{"formula": "Na3As-type Na₃Sb", "case": "ε_biax = +1.5% in the (0001) plane", "xc": "WC", "minimum optical phonon frequency ω_min at the Γ point (imaginary modes negative) [cm^-1]": 47.17}
{"formula": "Cs₂SiTe₄", "sg": "P-1", "xc": "PBEsol", "E_form [eV per atom]": -0.6}
{"formula": "zinc-blende ScN", "sg": "F-43m", "xc": "PBE0", "theoretical band-gap energy [eV]": 4.3, "experiment": "ScN (Fm-3m): band gap = 0.9 eV"}
{"formula": "ZrCd₂", "sg": "I4/mmm", "case": "ε_biax = +3% in the (001) plane", "xc": "PBEsol", "remark": "without LO-TO splitting", "top zone-centre optical mode [cm^-1]": 151}